* Ti2V2GaS8 [Imm2], (110) surface, 4.8 Å film: HISS electron affinity χ 4.68 eV
* TiRuO3 (1 1 0) [P2_1/m], 10.8-Å-thick slab: hybrid DFT (HSE06) electron affinity χ 3.63 eV
* Ca2ZnN2 (1 0 0) [I4/mmm], 3.6-Å-thick slab: DFT (r2SCAN) electron affinity χ 1.33 eV
* CdClI [P2_1/m], 2D sheet, number of layers: 1: rVV10 electron affinity χ 3.97 eV